Computed values

Within HSE06-D3(BJ)//r2SCAN+rVV10, the etch step (*O)2SiF2 + HCl(g) → (*O)SiClF2 + *OH (HCl breaking the Si-O back bond; once the site has reacted with 2 HF) on bare siloxane-reconstructed α-quartz SiO$_2$(0001) (1.44 nm² cell) (remark: not checked against measurements) is found to have a pre-reaction adsorption energy (negative = favorable) of -0.24 eV, a reaction energy ΔE$_r$ (product relative to isolated reactants) of 0.23 eV and a reaction energy from separated reactants to product at the most favorable site found of -0.06 eV.